DFT results

Al₂BGaP₄ (space group R3m) was studied in M05-2X, where its computed smallest direct gap equals 4.065 eV.
Within HISS+SOC, AlAsLaP (space group Cm) is found to have a computed smallest direct gap of 0.897 eV.
Within PBEsol+U, CaCu2O4 (space group Pmna) is found to have a computed smallest direct gap of 1.083 eV.
Br₃Sr (space group P-1) was studied in evGW0@PBEsol, where its computed smallest direct gap equals 3.911 eV.
Hg₄PbTe₅ (space group Imm2) was studied in MVS, where its computed smallest direct gap equals 1.625 eV.
Br₆PbRbTl (space group P312) (+1.5% biaxial strain in the (11-20) plane) was studied in PBEsol, where its computed smallest direct gap equals 1.631 eV.
Within HSE06, Hg₅PbSe₂Te₄ (space group Cm) (at 2 GPa) is found to have a computed smallest direct gap of 0.630 eV.
CdZn2O3 (space group P63mc) was studied in HSE06, where its computed smallest direct gap equals 1.651 eV.